Relaxed structures from a DFT study of O on Si's site at the Lomer edge dislocation in Si (Fd-3m)

They can include metastable forms and reference structures, such as a clean host or a free molecule. Learned potentials proposed many of the starting structures, and made any amorphous part.

The defect in the dipole's cell (OSi559), relaxed in r2SCAN:
560
Lattice="19.118 -19.3038 -1.9265 19.1181 19.3038 1.9234 0 0 15.3992" pbc="T T T"
Si 19.473 -6.078 -0.185
Si 19.197 -17.266 0
Si 17.387 -15.861 0
Si 21.215 -15.887 0.001
Si 19.629 -11.808 0.031
Si 23.477 -11.775 0.007
Si 15.907 -11.693 -0.006
Si 12.155 -11.542 -0.01
Si 17.813 -10.358 0.011
Si 21.551 -10.427 0.033
Si 25.421 -10.374 -0.004
Si 10.218 -10.287 -0.005
Si 14.088 -10.28 -0.014
Si 8.291 -6.476 -0.003
Si 12.143 -6.473 -0.009
Si 15.876 -6.305 -0.018
Si 23.339 -6.17 -0.018
Si 27.315 -6.037 -0.008
Si 31.255 -6.036 -0.004
Si 10.214 -5.246 -0.007
Si 6.502 -5.031 -0.003
Si 13.93 -5.033 -0.014
Si 21.37 -4.775 -0.031
Si 17.556 -4.734 -0.003
Si 25.249 -4.748 -0.015
Si 33.324 -4.744 -0.004
Si 29.289 -4.577 -0.006
Si 9.007 -1.25 -0.001
Si 11.388 -1.246 -0.001
Si 5.415 -0.775 -0.001
Si 1.54 -0.72 -0.001
Si 14.959 -0.737 0.004
Si 18.842 -0.682 -0.001
Si 35.899 -0.676 -0.004
Si 22.721 -0.643 0.002
Si 26.66 -0.539 -0.003
Si 31.954 -0.549 -0.003
Si 19.611 -7.523 1.767
Si 18.847 -18.607 1.925
Si 17.573 -14.514 1.933
Si 21.399 -14.526 1.933
Si 19.529 -13.156 1.948
Si 23.394 -13.159 1.936
Si 15.84 -12.999 1.926
Si 10.212 -9.009 1.921
Si 14.073 -9.004 1.917
Si 17.801 -8.982 1.904
Si 21.522 -8.948 1.892
Si 25.427 -8.933 1.917
Si 29.295 -8.924 1.92
Si 8.276 -7.749 1.922
Si 12.146 -7.745 1.919
Si 15.916 -7.616 1.912
Si 23.444 -7.568 1.911
Si 27.355 -7.483 1.919
Si 10.206 -4 1.919
Si 6.591 -3.73 1.923
Si 13.823 -3.727 1.914
Si 17.375 -3.413 1.938
Si 21.19 -3.422 1.918
Si 25.142 -3.347 1.914
Si 33.454 -3.347 1.921
Si 29.297 -3.115 1.919
Si 8.513 -2.487 1.921
Si 11.895 -2.486 1.919
Si 4.992 -2.108 1.924
Si 15.386 -2.07 1.929
Si 19.191 -2.024 1.924
Si 23.043 -2.015 1.914
Si 35.564 -2.028 1.921
Si 27.042 -1.898 1.918
Si 31.557 -1.9 1.921
Si 7.939 1.888 1.926
Si 12.439 1.904 1.927
Si 3.939 2.006 1.926
Si 16.444 2.036 1.926
Si 20.307 2.069 1.925
Si 24.107 2.11 1.927
Si 34.516 2.088 1.922
Si 27.627 2.484 1.923
Si 31.003 2.477 1.924
Si 10.186 3.115 1.926
Si 6.043 3.331 1.927
Si 14.335 3.351 1.925
Si 18.287 3.449 1.925
Si 22.119 3.471 1.925
Si 25.707 3.73 1.925
Si 32.927 3.718 1.924
Si 29.319 3.996 1.923
Si 8.24 7.487 1.92
Si 12.118 7.489 1.923
Si 16.031 7.576 1.923
Si 19.881 7.57 1.923
Si 23.623 7.63 1.922
Si 27.398 7.754 1.92
Si 10.175 8.928 1.923
Si 14.046 8.938 1.923
Si 17.953 8.959 1.923
Si 21.729 8.987 1.922
Si 25.471 9.013 1.921
Si 23.689 12.991 1.921
Si 16.103 13.135 1.923
Si 19.977 13.106 1.923
Si 18.109 14.492 1.923
Si 21.933 14.481 1.922
Si 19.627 -11.751 3.847
Si 15.909 -11.674 3.844
Si 23.452 -11.726 3.842
Si 12.141 -11.551 3.847
Si 25.433 -10.365 3.845
Si 10.208 -10.288 3.847
Si 14.065 -10.287 3.845
Si 17.799 -10.31 3.841
Si 21.53 -10.332 3.836
Si 8.284 -6.476 3.848
Si 12.129 -6.473 3.846
Si 15.838 -6.309 3.843
Si 19.523 -6.193 3.786
Si 23.381 -6.168 3.841
Si 27.335 -6.035 3.845
Si 31.264 -6.036 3.846
Si 10.205 -5.242 3.847
Si 6.498 -5.03 3.848
Si 13.91 -5.022 3.845
Si 17.581 -4.803 3.837
Si 21.382 -4.804 3.834
Si 25.272 -4.739 3.844
Si 33.329 -4.743 3.847
Si 29.299 -4.574 3.846
Si 9.01 -1.254 3.847
Si 11.392 -1.252 3.846
Si 5.416 -0.777 3.85
Si 22.71 -0.665 3.847
Si 35.899 -0.677 3.847
Si 31.954 -0.55 3.847
Si 26.657 -0.545 3.845
Si 20.655 0.724 3.85
Si 24.524 0.766 3.846
Si 34.091 0.756 3.847
Si 28.119 1.244 3.846
Si 30.502 1.244 3.848
Si 10.184 4.579 3.849
Si 14.21 4.749 3.849
Si 18.11 4.819 3.849
Si 21.933 4.828 3.848
Si 25.618 5.032 3.849
Si 33.026 5.024 3.847
Si 29.328 5.248 3.844
Si 8.219 6.038 3.849
Si 12.146 6.042 3.848
Si 16.104 6.175 3.849
Si 19.977 6.204 3.848
Si 23.689 6.318 3.847
Si 27.405 6.479 3.846
Si 31.252 6.484 3.84
Si 17.953 10.35 3.848
Si 21.728 10.322 3.847
Si 25.468 10.296 3.846
Si 14.048 10.373 3.848
Si 16.031 11.734 3.848
Si 19.88 11.74 3.848
Si 23.621 11.679 3.846
Si 12.117 11.821 3.848
Si 22.121 15.836 3.848
Si 18.289 15.862 3.848
Si 20.309 17.241 3.848
Si 19.196 -17.265 3.852
Si 17.383 -15.863 3.856
Si 21.217 -15.889 3.856
Si 1.54 -0.721 3.85
Si 14.964 -0.749 3.855
Si 18.842 -0.69 3.853
Si 7.551 0.536 3.85
Si 12.831 0.553 3.852
Si 3.606 0.654 3.851
Si 16.775 0.682 3.85
Si 6.169 4.726 3.856
Si 18.847 -18.61 5.774
Si 17.578 -14.495 5.773
Si 21.393 -14.506 5.773
Si 19.53 -13.115 5.773
Si 23.382 -13.128 5.772
Si 15.838 -12.986 5.773
Si 10.207 -9.01 5.774
Si 14.064 -9.006 5.773
Si 17.792 -8.982 5.773
Si 21.536 -8.951 5.772
Si 25.434 -8.931 5.772
Si 29.3 -8.924 5.772
Si 8.273 -7.748 5.774
Si 12.14 -7.745 5.774
Si 15.906 -7.617 5.773
Si 23.454 -7.566 5.772
Si 19.621 -7.545 5.772
Si 27.361 -7.481 5.772
Si 10.203 -3.998 5.774
Si 6.591 -3.731 5.774
Si 13.814 -3.723 5.773
Si 17.39 -3.455 5.772
Si 21.199 -3.44 5.772
Si 25.15 -3.342 5.772
Si 33.455 -3.347 5.772
Si 29.301 -3.113 5.772
Si 8.512 -2.486 5.773
Si 11.89 -2.481 5.774
Si 4.992 -2.11 5.774
Si 15.401 -2.091 5.773
Si 19.193 -2.043 5.773
Si 23.043 -2.022 5.773
Si 35.564 -2.029 5.772
Si 27.047 -1.894 5.773
Si 31.558 -1.899 5.772
Si 7.94 1.887 5.777
Si 12.436 1.904 5.773
Si 3.941 2.003 5.779
Si 16.443 2.036 5.773
Si 20.308 2.07 5.772
Si 24.103 2.102 5.772
Si 34.513 2.087 5.775
Si 27.628 2.483 5.77
Si 31.004 2.479 5.772
Si 10.185 3.117 5.774
Si 6.043 3.332 5.78
Si 14.333 3.351 5.773
Si 18.287 3.448 5.773
Si 22.121 3.472 5.772
Si 25.705 3.725 5.771
Si 32.928 3.723 5.773
Si 29.319 3.999 5.769
Si 8.244 7.488 5.773
Si 12.12 7.49 5.773
Si 16.032 7.576 5.773
Si 19.88 7.57 5.773
Si 23.619 7.63 5.772
Si 27.393 7.753 5.771
Si 10.181 8.931 5.773
Si 14.049 8.939 5.773
Si 17.953 8.96 5.773
Si 21.727 8.988 5.772
Si 25.466 9.013 5.772
Si 23.687 12.99 5.772
Si 16.105 13.135 5.773
Si 19.976 13.106 5.773
Si 18.11 14.492 5.773
Si 21.932 14.481 5.772
Si 19.196 -17.264 7.695
Si 17.384 -15.862 7.69
Si 21.217 -15.888 7.69
Si 19.627 -11.75 7.699
Si 15.909 -11.674 7.703
Si 23.452 -11.726 7.703
Si 12.141 -11.551 7.7
Si 25.433 -10.365 7.699
Si 10.207 -10.29 7.699
Si 14.065 -10.287 7.702
Si 17.799 -10.309 7.705
Si 21.53 -10.331 7.709
Si 8.284 -6.476 7.7
Si 12.129 -6.473 7.701
Si 15.838 -6.309 7.704
Si 23.381 -6.168 7.704
Si 27.335 -6.035 7.699
Si 31.264 -6.036 7.698
Si 10.206 -5.242 7.7
Si 6.498 -5.03 7.699
Si 13.91 -5.021 7.702
Si 17.581 -4.803 7.707
Si 21.382 -4.804 7.71
Si 25.272 -4.74 7.7
Si 33.329 -4.744 7.698
Si 29.299 -4.574 7.698
Si 9.011 -1.257 7.701
Si 11.393 -1.252 7.702
Si 5.418 -0.781 7.7
Si 1.541 -0.724 7.7
Si 14.965 -0.749 7.69
Si 18.842 -0.69 7.692
Si 22.711 -0.664 7.697
Si 35.897 -0.677 7.697
Si 31.951 -0.551 7.698
Si 26.659 -0.542 7.699
Si 7.553 0.532 7.7
Si 3.609 0.648 7.7
Si 12.83 0.553 7.695
Si 16.775 0.682 7.696
Si 20.655 0.725 7.695
Si 24.524 0.768 7.698
Si 34.087 0.753 7.697
Si 28.12 1.249 7.698
Si 30.503 1.247 7.698
Si 10.184 4.579 7.698
Si 6.16 4.743 7.698
Si 14.21 4.749 7.698
Si 18.11 4.819 7.697
Si 21.932 4.827 7.697
Si 25.615 5.031 7.694
Si 33.027 5.028 7.696
Si 29.323 5.243 7.696
Si 8.22 6.04 7.698
Si 12.146 6.042 7.698
Si 16.104 6.174 7.698
Si 19.977 6.203 7.697
Si 23.687 6.318 7.696
Si 27.402 6.477 7.695
Si 31.245 6.478 7.696
Si 17.953 10.349 7.698
Si 21.727 10.322 7.697
Si 25.465 10.295 7.697
Si 14.05 10.373 7.698
Si 16.033 11.734 7.698
Si 19.879 11.74 7.698
Si 23.619 11.679 7.697
Si 12.121 11.822 7.698
Si 22.121 15.835 7.698
Si 18.289 15.861 7.698
Si 20.309 17.239 7.698
Si 19.523 -6.193 7.757
Si 18.847 -18.606 9.621
Si 17.573 -14.513 9.614
Si 21.399 -14.525 9.613
Si 19.529 -13.154 9.599
Si 23.394 -13.158 9.61
Si 15.841 -12.997 9.622
Si 10.212 -9.01 9.626
Si 14.073 -9.004 9.629
Si 17.801 -8.981 9.641
Si 25.426 -8.933 9.627
Si 29.295 -8.924 9.624
Si 8.276 -7.75 9.625
Si 12.145 -7.746 9.628
Si 15.916 -7.615 9.635
Si 23.444 -7.568 9.634
Si 27.355 -7.483 9.626
Si 10.207 -4.001 9.628
Si 6.591 -3.733 9.626
Si 13.823 -3.727 9.633
Si 17.375 -3.413 9.605
Si 21.191 -3.422 9.626
Si 25.142 -3.346 9.629
Si 33.453 -3.347 9.623
Si 29.297 -3.115 9.625
Si 8.514 -2.49 9.626
Si 11.895 -2.487 9.629
Si 4.993 -2.111 9.625
Si 15.387 -2.07 9.616
Si 19.191 -2.024 9.621
Si 23.043 -2.014 9.63
Si 35.563 -2.03 9.622
Si 27.042 -1.897 9.626
Si 31.556 -1.9 9.623
Si 7.939 1.889 9.62
Si 12.438 1.905 9.62
Si 3.941 2.005 9.619
Si 16.445 2.037 9.62
Si 20.307 2.07 9.62
Si 24.107 2.112 9.619
Si 34.514 2.088 9.618
Si 27.629 2.488 9.622
Si 31.005 2.481 9.622
Si 10.186 3.117 9.622
Si 6.042 3.333 9.617
Si 14.335 3.352 9.622
Si 18.287 3.45 9.621
Si 22.12 3.472 9.621
Si 25.707 3.732 9.62
Si 32.929 3.724 9.621
Si 29.321 4.001 9.624
Si 8.244 7.487 9.624
Si 12.12 7.489 9.624
Si 16.032 7.576 9.623
Si 19.88 7.569 9.623
Si 23.62 7.629 9.622
Si 27.392 7.751 9.622
Si 10.181 8.931 9.624
Si 14.049 8.938 9.624
Si 17.953 8.959 9.623
Si 21.727 8.987 9.622
Si 25.466 9.012 9.623
Si 23.687 12.99 9.623
Si 16.105 13.135 9.624
Si 19.976 13.106 9.623
Si 18.11 14.492 9.623
Si 21.932 14.48 9.623
Si 21.522 -8.948 9.654
Si 19.611 -7.523 9.776
Si 19.197 -17.265 11.546
Si 17.387 -15.86 11.545
Si 21.215 -15.886 11.544
Si 19.629 -11.806 11.517
Si 23.476 -11.773 11.539
Si 17.815 -10.354 11.538
Si 21.549 -10.423 11.515
Si 25.42 -10.373 11.549
Si 31.255 -6.036 11.548
Si 17.558 -4.735 11.546
Si 33.324 -4.745 11.548
Si 9.007 -1.25 11.547
Si 11.389 -1.246 11.548
Si 5.415 -0.775 11.548
Si 1.54 -0.72 11.548
Si 14.96 -0.737 11.541
Si 18.842 -0.682 11.547
Si 35.899 -0.676 11.545
Si 22.721 -0.642 11.543
Si 26.66 -0.538 11.547
Si 31.954 -0.549 11.546
Si 7.548 0.538 11.546
Si 12.829 0.558 11.545
Si 3.605 0.655 11.547
Si 16.775 0.687 11.546
Si 20.655 0.731 11.546
Si 24.532 0.782 11.543
Si 34.091 0.757 11.545
Si 28.122 1.249 11.545
Si 30.504 1.246 11.546
Si 10.185 4.578 11.549
Si 6.169 4.727 11.542
Si 14.21 4.749 11.548
Si 18.11 4.818 11.547
Si 21.932 4.827 11.547
Si 25.618 5.032 11.547
Si 33.027 5.025 11.547
Si 8.22 6.038 11.549
Si 12.146 6.042 11.549
Si 16.104 6.174 11.548
Si 19.977 6.203 11.548
Si 23.688 6.318 11.547
Si 27.405 6.479 11.549
Si 17.953 10.349 11.549
Si 21.728 10.321 11.548
Si 25.468 10.295 11.548
Si 14.048 10.372 11.549
Si 16.031 11.733 11.549
Si 19.88 11.739 11.548
Si 23.621 11.678 11.548
Si 12.117 11.821 11.549
Si 22.121 15.835 11.549
Si 18.289 15.861 11.549
Si 20.309 17.239 11.548
Si 15.909 -11.691 11.554
Si 12.156 -11.542 11.557
Si 10.218 -10.287 11.553
Si 14.088 -10.28 11.561
Si 8.291 -6.477 11.551
Si 12.143 -6.475 11.556
Si 15.876 -6.305 11.565
Si 23.34 -6.17 11.562
Si 27.315 -6.037 11.552
Si 10.215 -5.248 11.554
Si 6.502 -5.033 11.551
Si 13.93 -5.033 11.561
Si 21.371 -4.776 11.575
Si 25.249 -4.748 11.558
Si 29.288 -4.577 11.55
Si 29.329 5.249 11.55
Si 31.253 6.484 11.553
Si 19.473 -6.079 11.728
Si 18.847 -18.606 13.473
Si 17.579 -14.509 13.472
Si 21.394 -14.521 13.472
Si 23.394 -13.162 13.472
Si 19.531 -13.136 13.473
Si 15.834 -13.008 13.473
Si 18.117 -9.073 13.476
Si 21.325 -9.14 13.475
Si 10.277 -9.002 13.474
Si 14.244 -8.978 13.473
Si 25.312 -8.937 13.472
Si 29.256 -8.925 13.472
O 19.734 -8.605 13.484
Si 8.317 -7.754 13.474
Si 12.25 -7.758 13.474
Si 16.186 -7.628 13.473
Si 23.24 -7.601 13.472
Si 27.287 -7.493 13.472
Si 10.2 -3.994 13.473
Si 6.589 -3.728 13.473
Si 13.815 -3.715 13.473
Si 17.35 -3.391 13.471
Si 21.226 -3.374 13.471
Si 25.148 -3.333 13.471
Si 33.454 -3.346 13.471
Si 29.3 -3.111 13.471
Si 8.509 -2.482 13.472
Si 11.887 -2.479 13.473
Si 4.99 -2.107 13.473
Si 15.373 -2.053 13.472
Si 19.188 -2.021 13.472
Si 23.066 -1.978 13.472
Si 35.564 -2.028 13.471
Si 27.049 -1.891 13.471
Si 31.558 -1.898 13.471
Si 7.939 1.888 13.472
Si 12.439 1.905 13.473
Si 3.939 2.006 13.472
Si 16.444 2.037 13.473
Si 20.307 2.072 13.472
Si 24.106 2.11 13.472
Si 34.517 2.088 13.47
Si 27.627 2.484 13.471
Si 31.003 2.478 13.471
Si 10.186 3.115 13.473
Si 6.042 3.332 13.47
Si 14.335 3.352 13.473
Si 18.287 3.45 13.473
Si 22.12 3.473 13.473
Si 25.706 3.73 13.472
Si 32.928 3.719 13.469
Si 29.319 3.997 13.472
Si 8.239 7.486 13.477
Si 12.118 7.489 13.475
Si 16.031 7.576 13.474
Si 19.881 7.569 13.473
Si 23.622 7.629 13.473
Si 27.398 7.755 13.475
Si 10.175 8.928 13.475
Si 14.046 8.938 13.474
Si 17.953 8.959 13.474
Si 21.729 8.987 13.473
Si 25.471 9.012 13.474
Si 23.69 12.989 13.473
Si 16.102 13.135 13.474
Si 19.977 13.106 13.473
Si 18.109 14.491 13.474
Si 21.933 14.48 13.474
Si 7.548 0.538 15.399
Si 12.828 0.558 15.401
Si 3.605 0.655 15.399
Si 16.775 0.687 15.399
Si 20.655 0.731 15.398
Si 24.532 0.782 15.401
Si 34.091 0.757 15.396
Si 28.122 1.249 15.396
Si 30.504 1.246 15.397
Si 10.186 4.575 15.399
Si 6.169 4.724 15.398
Si 14.211 4.748 15.399
Si 18.109 4.818 15.399
Si 21.931 4.826 15.398
Si 25.616 5.03 15.398
Si 33.021 5.016 15.396
Si 29.323 5.243 15.397
Si 8.222 6.034 15.398
Si 12.147 6.04 15.398
Si 16.104 6.174 15.399
Si 19.977 6.202 15.398
Si 23.687 6.316 15.398
Si 27.402 6.476 15.397
Si 31.247 6.475 15.396
Si 17.951 10.35 15.398
Si 21.736 10.322 15.397
Si 25.493 10.298 15.397
Si 14.034 10.373 15.398
Si 16.024 11.733 15.398
Si 19.883 11.739 15.398
Si 23.636 11.676 15.397
Si 12.093 11.819 15.398
Si 22.12 15.837 15.397
Si 18.289 15.862 15.398
Si 20.308 17.241 15.397
